Simulation summary

[r²SCAN] tetragonal Ba2Pt5Si (#107): reflectance (450 nm) = 47 %, reflectance (550 nm) = 49 %, reflectance (633 nm) = 52 %, reflectance (650 nm) = 53 %
[r²SCAN] tetragonal Hf2Cu2Ga (#127): electrons per atom (filled shells, Ga 4p) = 2.8, band centre from the Fermi level (filled shells, Ga 4p) = -2.79 eV